DFT results

Compound & Case & Theory & Remark & Initial-state indium 1s core-electron binding energy minus its mean value in the film without defects [eV] & Initial-state In 1s core-level binding energy shift relative to the same atom in the defect-free structure [eV] \\
\hline
amorphous InGaZnO$_4$ generated with a cooling rate of 3 K/ps & In atom (bonded to 5 O; 3.61 Å from the defect) at an O vacancy holding one H (charge -1; as H on metal; the missing O was bonded to 1 In, 1 Ga and 1 Zn; nearest metals In at 1.7 Å, Ga at 1.8 Å, Zn at 2.1 Å, Zn at 2.8 Å and Ga at 3.1 Å) & r²SCAN & not checked against measurements; a learned potential made the glass; metals trap two of the electrons, and in HSE06 such forms are almost never as stable as charge +1; without the cell's charged background, about 0.2 eV higher per unit of positive charge; with the core hole its sign may differ & -0.10 & -0.05 \\